| compound | symmetry | system | functional | remark | result |
|---|---|---|---|---|---|
| cobalt rhodium nickel silicide CoRhNi₄Si₆ | I4/mmm, tetragonal | - | LDA | - | density of states within about 0.4 eV of the Fermi level 0.505 states/eV per atom |
| SiGe(001) | P4₁22, tetragonal | d_slab = 6.9 Å, hydrogen termination | GAM | - | electron affinity 3.25 eV |
| zirconium niobium nitride ZrNb₂N | P4/nmm, tetragonal | (100)-oriented surface, 6.6 Å thick film | MS0 | - | density of states within about 0.2 eV of the Fermi level 0.922 states/eV per atom |
| BeCd4Se2S3 | C2 | - | r2SCAN | - | hole mass (harmonic mean over directions) 0.354 m_e; shear modulus (Hill average) 21.80 GPa; Young's modulus (Hill average) 58.58 GPa; energy of mixing from BeCd4Se5 and BeCd4S5 in the I-4 structure 4.234 meV/atom; Poisson's ratio (Hill average) 0.343; longitudinal speed of sound in a polycrystal 4.307 km/s |
| Mo-Ni compound MoNi₃ | P6₃/mmc, hexagonal | Co substitutional on Mo (Co_Mo), substitution level 1/6 | r2SCAN | - | substitution energy -0.15 eV |
| Al₂Ge₂O₇(001) | C2/c, monoclinic | 4.6 Å thick film | rigid-ion Morse (force field) | - | surface energy 2.07 J/m2 |
| calcium copper zinc phosphide Ca₃Cu₂Zn₂P₄ | P3̄m1, trigonal | neutral H interstitial defect (Hᵢ), 44-atom host supercell, chemical potentials taken from the elemental phases | PET-OMat-S (machine-learned potential) | - | defect formation energy 0.62 eV |
| wolframite indium orthoniobate | - | Ag substitutional on In (Ag_In), 25% Ag-doped | DD-RSH-CAM | doubtful: the cells may differ in a second way, such as a distortion that only some of them made, so their differences needn't come from the stated change | theoretical widest gap near the Fermi level 3.107 eV; theoretical gap between filled and empty levels 3.107 eV |
| tantalum sulfide Ta₃S₄ | P6₃/m, hexagonal | - | HSE06 | - | density of states within about 0.4 eV of the Fermi level 0.254 states/eV per atom |
| In₂AsSb | I4̄2d, tetragonal | P substitutional on As (P_As), substitution level 1/8 | PBEsol | - | substitution energy 0.04 eV |
| nickel bismuth telluride NiBiTe | P3m1, trigonal | In substitutional on Bi (In_Bi), substitution level 1/9 | HSE06 | - | density of states within about 0.4 eV of the Fermi level 0.341 states/eV per atom |
| CuSbSeTe | C2/m, monoclinic | - | rev-vdW-DF2 | - | lattice constant a 7.225 Å; lattice constant b 4.178 Å; lattice constant c 13.94 Å; density 6.281 g/cm³; mean distance to the nearest neighbour 2.706 Å; mean distance from Se to its 3 nearest neighbours 2.809 Å |
| manganese iron cobalt germanide Mn₆Fe₃CoGe₆ | P312, trigonal | - | PBEsol | - | volume 12.6 Å³/atom |
| plumbic oxide | - | (110)-cut slab, thickness ≈ 9 Å | r2SCAN | - | electron affinity 6.47 eV |
| sodium lead cadmium chloride Na₂PbCdCl₆ | R3, rhombohedral | neutral vacant Cl site (Va_Cl) (site 1 of 2), 30-atom host supercell, chemical potentials taken from the elemental phases | PET-OMat-S (machine-learned potential) | - | defect formation energy 3.13 eV |
| NbWSe₃Te | P3m1, trigonal | Sb substitutional on Te (Sb_Te) (site 2 of 2), substitution level 1/6 | OFR2 | - | density of states within about 0.4 eV of the Fermi level 0.554 states/eV per atom |